MgZrN2(110) surface (space group I4_1/amd, no. 141), 14.1 Å film by HSE06 => nearest-neighbor distance averaged over all atoms 2.137 angstrom, film thickness t from the outermost nuclear positions 12.43 angstrom, separation of the closest pair of atoms 2.062 angstrom